Simulation summary

According to r²SCAN, RhPdAs (rhodium palladium arsenide) (P-62m) (+1% uniaxial strain along [0001]) has a lattice constant a of 6.427 Å, a lattice constant c of 3.760 Å, a density of 10.53 g/cm³, a mean distance to the nearest neighbour of 2.464 Å, a shortest distance from As to its first shell of neighbours of 2.398 Å and a longest distance from As to its first shell of neighbours of 2.723 Å.
According to r²SCAN, Pb6S2SeTe3 (C2/m) has a lattice constant a of 7.700 Å, a lattice constant b of 13.34 Å, a lattice constant c of 7.690 Å, a density of 7.891 g/cm³, a mean distance to the nearest neighbour of 3.079 Å and a β of the conventional cell of 109.5 °.
According to GGA-PBEsol, intermetallic MnFe5CoNi (Immm) (-3% biaxial strain in the (001) plane) has a lattice constant a of 5.383 Å, a lattice constant b of 5.453 Å, a lattice constant c of 5.870 Å, a density of 8.707 g/cm³, a mean distance to the nearest neighbour of 2.413 Å and a shortest distance from Fe to its first shell of neighbours of 2.413 Å.
In experiments on Os4LaAs12 (Im-3), a = 8.544 Å (filled skutterudite). At the r²SCAN level, skutterudite Os4LaAs12 shows a lattice constant a of 8.578 Å, a density of 9.464 g/cm³, a mean distance to the nearest neighbour of 2.508 Å, a shortest distance from Os to its first shell of neighbours of 2.462 Å and a longest distance from Os to its first shell of neighbours of 2.462 Å.
At the HSE06 level, K2BaSnI6 (potassium barium tin iodide) (R3) (at 4 GPa) shows a lattice constant a of 8.690 Å, a lattice constant c of 17.94 Å, a density of 4.652 g/cm³, a mean distance to the nearest neighbour of 3.144 Å, a shortest distance from I to its first shell of neighbours of 3.052 Å and a longest distance from I to its first shell of neighbours of 3.483 Å.
According to r²SCAN, Mg4PbP2As2 (P4/mmm) has a lattice constant a of 4.393 Å, a lattice constant c of 11.47 Å, a density of 3.875 g/cm³ and a mean distance to the nearest neighbour of 2.624 Å.
According to HSE06, CuBaPS4 (I-4) (+4.5% biaxial strain in the (001) plane) has a lattice constant a of 7.110 Å, a lattice constant c of 7.432 Å, a density of 3.183 g/cm³, a mean distance to the nearest neighbour of 2.261 Å, a shortest distance from S to its first shell of neighbours of 2.056 Å and a longest distance from S to its first shell of neighbours of 2.357 Å.
At the r²SCAN level, ScV2 (P6/mmm) (+2% biaxial strain in the (0001) plane) shows a lattice constant a of 4.612 Å, a lattice constant c of 2.737 Å, a density of 4.837 g/cm³, a mean distance to the nearest neighbour of 2.687 Å, a shortest distance from V to its first shell of neighbours of 2.663 Å and a longest distance from V to its first shell of neighbours of 2.994 Å.
According to r²SCAN, intermetallic V2RuPt (Cmmm) has a lattice constant a of 7.171 Å, a lattice constant b of 7.774 Å, a lattice constant c of 3.954 Å, a density of 11.99 g/cm³ and a mean distance to the nearest neighbour of 2.571 Å.
According to r²SCAN, CuAlF4 (copper aluminum fluoride) (P-43m) (at 4 GPa) has a lattice constant a of 4.254 Å, a density of 3.591 g/cm³, a mean distance to the nearest neighbour of 1.729 Å, a shortest distance from Al to its first shell of neighbours of 1.672 Å, a longest distance from Al to its first shell of neighbours of 1.672 Å and a change in volume of -5.257 %.
According to rVV10, C3H6S (P2_1/c) (at 3 GPa) has a lattice constant a of 9.359 Å, a lattice constant c of 9.621 Å, a density of 1.488 g/cm³, a mean distance to the nearest neighbour of 1.152 Å, a shortest distance from C to its first shell of neighbours of 1.095 Å and a longest distance from C to its first shell of neighbours of 1.104 Å.
At the r²SCAN level, Mg2AgGaSeS3 (Cm) shows a lattice constant a of 8.205 Å, a lattice constant b of 8.201 Å, a lattice constant c of 6.780 Å, a density of 3.644 g/cm³, a mean distance to the nearest neighbour of 2.375 Å and a β of the conventional cell of 126.7 °.